Formula, Space group, Theory, Spin polarization of the current (negative for minority spin) [%], Minimum directional plasma frequency [eV], Intraband plasma frequency maximised over crystal directions [eV], ρλ product [10⁻¹⁶ Ω m²], Product of bulk resistivity and mean free path along the most favourable axis [10⁻¹⁶ Ω m²], Resistivity times electron mean free path along the axis where the product is largest [10⁻¹⁶ Ω m²]
PrNi, "Cmcm, orthorhombic", r2SCAN, 0.00, 3.08, 5.12, 12.5, 9.0, 22.6
U2ScNi9, R3m, r2SCAN, -44, 1.62, 2.18, 27.5, 22.1, 31.4
BaSr₂Al₅, "P6₃/mmc, hexagonal", r2SCAN, 0.00, 2.48, 3.04, 29.6, 28.3, 32.6
NiPdGe₂, "Pmc2₁, orthorhombic", r2SCAN, 0.00, 4.18, 5.20, 15.2, 12.6, 20.8